| formula | space group | system | functional | binding energy (energy released on pairing) for F_O[+1] + Sr_Hf[-2] -> (F_O-Sr_Hf)[-1] [eV] |
|---|---|---|---|---|
| monoclinic HfO2 | #14 | Sr_Hf-F_O complex | DFT-HSE06 | 1.01 |